Calculated properties

monoclinic P1 Rh2 Sr2 [C2/c]
functional: DFT (r2SCAN)
shear modulus: 26.0 GPa
Young's modulus: 68.8 GPa
Poisson ratio: 0.32
density: 6.21 g/cm³
hydrostatic bulk modulus: 62.2 GPa
universal anisotropy index: 1.2

hexagonal Al1 Hf4 N3 [P6_3/mmc]
functional: DFT (r2SCAN)
shear modulus: 135 GPa
Young's modulus: 333 GPa
Poisson ratio: 0.23
density: 11.9 g/cm³
hydrostatic bulk modulus: 205 GPa
universal anisotropy index: 0.11

Ti4V2Mo [R-3m]
functional: DFT (r2SCAN)
shear modulus: 47.3 GPa
Young's modulus: 126 GPa
Poisson ratio: 0.34
density: 5.77 g/cm³
hydrostatic bulk modulus: 129 GPa
universal anisotropy index: 0.18

monoclinic Ca2 Mg1 O6 Ta1 [P2_1/c]
functional: DFT (r2SCAN)
shear modulus: 63.2 GPa
Young's modulus: 164 GPa
Poisson ratio: 0.30
density: 5.30 g/cm³
hydrostatic bulk modulus: 137 GPa
universal anisotropy index: 0.10

tetragonal As2 Ba1 V2 [I4/mmm]
functional: DFT (r2SCAN)
shear modulus: 36.0 GPa
Young's modulus: 90.3 GPa
Poisson ratio: 0.26
density: 5.81 g/cm³
hydrostatic bulk modulus: 61.3 GPa
universal anisotropy index: 0.14

LuFe2B2 [I4/mmm]
functional: DFT (r2SCAN)
shear modulus: 101 GPa
Young's modulus: 258 GPa
Poisson ratio: 0.28
density: 9.30 g/cm³
hydrostatic bulk modulus: 194 GPa
universal anisotropy index: 4.4

Mg6Au5 [Immm]
functional: DFT (r2SCAN)
shear modulus: 31.1 GPa
Young's modulus: 82.4 GPa
Poisson ratio: 0.33
density: 9.16 g/cm³
hydrostatic bulk modulus: 78.6 GPa
universal anisotropy index: 0.80

cubic Au7 Cu1 [Fm-3m]
functional: DFT (r2SCAN)
shear modulus: 23.4 GPa
Young's modulus: 67.0 GPa
Poisson ratio: 0.43
density: 17.7 g/cm³
hydrostatic bulk modulus: 155 GPa
universal anisotropy index: 1.0

hexagonal Bi1 Hf2 P1 [P6_3/mmc]
functional: DFT (r2SCAN)
shear modulus: 69.6 GPa
Young's modulus: 175 GPa
Poisson ratio: 0.26
density: 11.7 g/cm³
hydrostatic bulk modulus: 120 GPa
universal anisotropy index: 0.61

La2YHfN4 [P2/m]
functional: DFT (r2SCAN)
shear modulus: 107 GPa
Young's modulus: 265 GPa
Poisson ratio: 0.24
density: 8.13 g/cm³
hydrostatic bulk modulus: 170 GPa
universal anisotropy index: 0.04

rhombohedral Gd1 O1 P1 Zn1 [R-3m]
functional: DFT (r2SCAN)
shear modulus: 60.3 GPa
Young's modulus: 152 GPa
Poisson ratio: 0.26
density: 6.65 g/cm³
hydrostatic bulk modulus: 106 GPa
universal anisotropy index: 0.07

Na5MnZr2F15 [Cmcm]
functional: r2SCAN+U
shear modulus: 25.4 GPa
Young's modulus: 65.5 GPa
Poisson ratio: 0.29
density: 3.53 g/cm³
hydrostatic bulk modulus: 51.2 GPa
universal anisotropy index: 0.36